Computed values

- strontium silver bismuth antimonide (Sr2Ag4BiSb3) in No. 21, silicon on the antimony site (4-fold site), 1 out of 9: optB88-vdW density of states N(E) averaged over approximately E_F ± 0.4 eV 0.269 states/eV per atom
- Ge14Sb2Se19 in P1, middle pair: rVV10 (remark: doubtful: the cells may differ in a second way, such as a distortion that only some of them made, so their differences needn't come from the stated change) defect pairing energy (negative when pairing is favourable) -0.238 eV
- TiV6Mn2 intermetallic in No. 12, (100) slab, 4.4 Å thick layer: r2SCAN+rVV10 (remark: doubtful) computed band gap 0.00 eV
- Ca5PdAu4 intermetallic, (110) thin film, ≈8 Å thick, Au → Li substitution at the outermost Au sites: PBEsol density of states N(E) averaged over approximately E_F ± 0.2 eV 0.792 states/eV per atom
- Mn2Pd3 intermetallic in No. 139: TM (remark: not the ground state; doubtful: it includes the strain energy of another functional's geometry) enthalpy of formation -0.20 eV atom⁻¹
- BaAu2In intermetallic in No. 166: PBEsol density of states N(E) averaged over approximately E_F ± 0.4 eV 0.532 states/eV per atom
- (0001)-oriented Fe surface in No. 166, 19.3 Å thick layer: LDA density of states N(E) averaged over approximately E_F ± 0.2 eV 1.350 states/eV per atom
- lanthanum indium germanide (La3In4Ge) in No. 140: optPBE-vdW density of states N(E) averaged over approximately E_F ± 0.4 eV 0.685 states/eV per atom
- indium gallium aluminum nitride (In2GaAl2N5) in No. 119, neutral aluminum-on-indium antisite, simulation box of 50 atoms: DD-r2SCANH computed maximum gap around the Fermi energy 2.659 eV, computed HOMO-LUMO gap 2.659 eV
- Ti5Ru3CoCu3 intermetallic in No. 99, neutral ruthenium vacancy (site 2 of 3), simulation box of 48 atoms: r2SCAN average outward relaxation of the first-neighbor shell around the defect -0.018 Å, largest displacement magnitude among host-lattice atoms 0.092 Å
- Nb5SnGe2 in Fmmm, neutral Sn interstitial, 32-atom cell: r2SCAN density of states N(E) averaged over approximately E_F ± 0.4 eV 0.482 states/eV per atom
- Y2AuSi2 in P4/mbm, (100) surface, 13.6 Å film: r2SCAN ⟨d_NN⟩ 2.666 Å, slab thickness between the outermost nuclei 12.53 Å, shortest interatomic distance 2.401 Å
- LaAlGeO5 in No. 15: PBEsol V/N 11.9 Å³/atom
- titanium vanadium carbide (Ti5V3C4) in No. 8, neutral titanium vacancy (site 4 of 5), simulation box of 36 atoms: r2SCAN average outward relaxation of the first-neighbor shell around the defect 0.053 Å, largest displacement magnitude among host-lattice atoms 0.115 Å
- Ti3TaWC5 in R3m, neutral Ti-on-Ta antisite, 40-atom cell, from the pure elements: SOGGA11 (remark: doubtful: it includes the strain energy of another functional's geometry) formation energy -0.48 eV
- MgPt2Ga intermetallic in No. 123, nickel on the platinum site, 1 out of 16: PBEsol density of states N(E) averaged over approximately E_F ± 0.4 eV 0.264 states/eV per atom
- YAu8Al2 intermetallic in No. 12, (110) slab, 4.0 Å thick layer: r2SCAN ⟨d_NN⟩ 2.589 Å, slab thickness between the outermost nuclei 3.087 Å, shortest interatomic distance 2.465 Å
- Y2Ni4Ge3Si in No. 115, neutral germanium-on-nickel antisite (site 1 of 3), 30 atoms per supercell, pure elements as reference: SevenNet-l3i5 (machine-learned potential) formation energy 0.86 eV
- Ta3TiV2C6 in P3m1, B substituting for C (site 2 of 6), 1 in 24: r2SCAN+rVV10 (remark: doubtful: the cells may differ in a second way, such as a distortion that only some of them made, so their differences needn't come from the stated change) substitution energy 0.61 eV
- magnesium yttrium arsenide (Mg2YAs2), (11-20) thin film, with a thickness of about 11 Å, orientation given in the ordered crystal's own axes: PBEsol lattice parameter a 6.833 Å, b-axis lattice constant 7.438 Å, ⟨d_NN⟩ 2.669 Å, thickness between the outermost atoms 8.798 Å
- 6H-PbI2 in No. 156, freestanding sheet, 3L: rev-vdW-DF2 ionisation energy 6.36 eV
- hafnium zirconium titanium germanide (Hf3ZrTi4Ge4) in No. 38: r2SCAN V/N 17.7 Å³/atom
- tungsten titanium oxide (WTi3O8) in No. 71, (010) slab, 9.8 Å thick layer: LDA density of states N(E) averaged over approximately E_F ± 0.2 eV 0.499 states/eV per atom, degree of spin polarisation around E_F 6.46 %, maximum local spin moment 0.549 μB
- calcium iron iridium phosphide (CaFeIrP2) in No. 119, neutral iridium vacancy, 25 atoms per supercell, pure elements as reference: r2SCAN formation energy 1.03 eV
- Hf2TiNi in P4/mmm, (110) surface, 6.6 Å film: SG4 density of states N(E) averaged over approximately E_F ± 0.2 eV 1.412 states/eV per atom
- Zr3NiO in Cmcm: r2SCAN V/N 16.0 Å³/atom
- indium manganese vanadium fluoride (InMnVF6) in No. 149, neutral fluorine interstitial, simulation box of 27 atoms: r2SCAN+rVV10 total spin moment m_s of the cell 20 μB, maximum local spin moment 4.400 μB
- rhombohedral La2CoMnO6, aluminum on the manganese site, 1 out of 4: PBEsol density of states N(E) averaged over approximately E_F ± 0.4 eV 0.261 states/eV per atom, degree of spin polarisation around E_F 13.55 %, total spin moment m_s of the cell 12 μB, maximum local spin moment 2.766 μB
- γ-Nb4N3 in No. 139, silver on the niobium site (5-fold site), 1 out of 20: HSE06 substitution energy 3.66 eV
- potassium silver fluoride (KAgF5), (100) thin film, with a thickness of about 13 Å, orientation given in the ordered crystal's own axes: HSE06 density of states N(E) averaged over approximately E_F ± 0.2 eV 0.059 states/eV per atom
- MgFe6Ge4 in R-3m, (10-11) surface, 4.2 Å film: PBEsol ⟨d_NN⟩ 2.367 Å, slab thickness between the outermost nuclei 2.940 Å, shortest interatomic distance 2.273 Å
- tetragonal Cu3AsS4: PBEsol density of states N(E) averaged over approximately E_F ± 0.4 eV 0.270 states/eV per atom